compound	case	functional	remark	avg. bond length of OH bound to 2 cations (lower-E_vac face) [Å]	atoms-in-molecules (AIM) charge averaged over OH species bonded to 2 cations on the face with the lower-lying vacuum level [e]
isolated slab with 6 metal-atom layers built from bulk P42/nmc Hf0.5Zr0.5O2 in the (001) orientation	indexed on a 3.6 × 3.6 × 5.2 Å cell, Hf and Zr in alternate planes, with 1 HF taken up on each face per 26 Å² cell	r²SCAN+rVV10	not checked against measurements; the film left that phase as it relaxed, and what it became depends on the search; sensitive to the arrangement of H	2.15	-0.66